Cd₄ZnTe₅ [No. 160] by DFT (r2SCAN) -> lattice thermal conductivity in its best direction at 300 K by the Boltzmann equation in r2SCAN 3.88 W/(m K)
Sc₇Ni₂Te₂ [No. 44] by r2SCAN+rVV10 (remark: the magnetic order is undecided) -> largest atomic moment 0.09 μB, magnetisation 0.03 T, size of the spin polarisation at Fermi level 8 %, lead of parallel spins over the best other order 1 meV per magnetic atom